First-principles data

When the reaction cyclo[C(CH2CH3)(O)CHCHCHCH]* → CH3CH2C(O)CHCHCHCH* on Ru(0001) is calculated with RPBE//rev-vdW-DF2, the transition-state energy relative to the adsorbed reactant is 0.72 eV.

When the reaction CO2* → CO* + O* on Al/Ni-terminated NiAl(110) precovered with 8.5 CO per nm² (lateral cell area: 0.94 nm²) is calculated with r2SCAN+rVV10//rev-vdW-DF2 (remark: the same calculation in rev-vdW-DF2 missed its lab check on clean surfaces' barriers; the surface itself rearranges), the transition-state energy relative to the adsorbed reactant is 0.90 eV, the activation barrier for the back reaction starting from separately adsorbed products is 1.34 eV and the transition-state energy relative to the gas-phase reactant is 0.66 eV.

When the reaction SiH2N(CH3)2* → N(CH3)2* + SiH2* on Si-terminated hexagonal MoSi2(10-11) is calculated with RPBE//rev-vdW-DF2 (remark: the surface itself rearranges; further bonds break past the saddle), the transition-state energy relative to the adsorbed reactant is 0.39 eV.

When the reaction SiH2Cl* → SiHCl* + H* on Si-terminated NbSi2(10-12) is calculated with RPBE//rev-vdW-DF2, the transition-state energy relative to the adsorbed reactant is 0.05 eV.

When the reaction C2H6* → 2 CH3* on Al/Sc-terminated Al3Sc(111) is calculated with optB88-vdW//rev-vdW-DF2 (remark: the same calculation in rev-vdW-DF2 missed its lab check), the transition-state energy relative to the adsorbed reactant is 2.60 eV and the transition-state energy relative to the gas-phase reactant is 2.26 eV.

We ran optB88-vdW//rev-vdW-DF2 on the reaction CH3CH2CH2CH2* → CH3CH2CH2CH* + H* on Co/Si-terminated CoSi(100) (remark: the same calculation in rev-vdW-DF2 missed its lab check) and found that its transition-state energy relative to the adsorbed reactant is 0.57 eV.

When the elementary step MoCl4* → MoCl3* + Cl* on Cl-covered Mo(110) with 8.0 preadsorbed Cl atoms per nm² (lateral cell area: 1.12 nm²) is calculated with rev-vdW-DF2 (remark: this method missed its lab check on clean surfaces' barriers; the layer rearranges into a higher form than its reference, and a lower one may exist; an adsorbed state may be short-lived; the barrier may be far too high, as the path may not begin at the reactant's lowest pose), the transition-state energy relative to the adsorbed reactant is 0.47 eV.

When cyclo[C(CHCH)CHCHCHCH]* + * → cyclo[C(CHC)CHCHCHCH]* + H* over Ni(111) is calculated with RPBE//rev-vdW-DF2, the transition-state energy relative to the adsorbed reactant is 0.64 eV.